Mo1 N4 Zr4 (I4/m, no. 87), biaxially strained by -0.75% in the (001) plane
functional: MS-PBEl
calculated energy gap: 0.00 eV

S4 Sn1 W1 (Cm, no. 8), cell parameters taken from WSnSe4
functional: HSE12+SOC
calculated energy gap: 0.00 eV

Ba1 Li2 Nb2 O7 (I4/mmm, no. 139)
functional: evGW0@PBEsol
calculated energy gap: 3.35 eV

Na2 P1 S4 Tl1 (I-42m, no. 121)
functional: HSE06
calculated energy gap: 3.73 eV

Sb2 Sr1 Zr1 (R-3m, no. 166), cell parameters taken from SrTiSb2
functional: HSE06
calculated energy gap: 0.00 eV

Ba1 O6 Pb1 Sn2 (Amm2, no. 38), biaxially strained by -1% in the (001) plane
functional: HSE06@PBE
calculated energy gap: 2.56 eV

Pt3 S5 Se1 (R3, no. 146)
functional: WC
calculated energy gap: 0.41 eV

S3 Se2 Te1 Zr3 (P3m1, no. 156), biaxially strained by +1.6% in the (0001) plane
functional: r²SCAN+D3(BJ)
calculated energy gap: 0.00 eV

B2 PdIn
functional: r²SCAN
calculated energy gap: 0.00 eV
experiment: band gap = 0 eV (B2, a metal, no gap)

Ti3Si4C7 (R3m), +2.4% biaxial strain in the (0001) plane, other dimensions held
functional: r²SCAN
calculated energy gap: 1.14 eV

Bi2 Cu1 Zr6 (P-62m, no. 189)
functional: HSE06
calculated energy gap: 0.00 eV

Mg2Cd2ZnS5 (P1)
functional: sX-LDA
calculated energy gap: 2.61 eV

Cu1 F1 Pb1 Se1 (P4/nmm, no. 129)
functional: DD-r²SCANH
calculated energy gap: 1.69 eV

wolframite-type indium tantalate, biaxially strained by +1% in the (001) plane
functional: PBEsol
calculated energy gap: 3.53 eV

La1 Sb1 Zn1 (P63/mmc, no. 194)
functional: HSE06
calculated energy gap: 0.00 eV

orthorhombic antimony(III) selenide
functional: HSE06+D3
calculated energy gap: 1.44 eV
experiment: band gap = 1.2 eV (orthorhombic)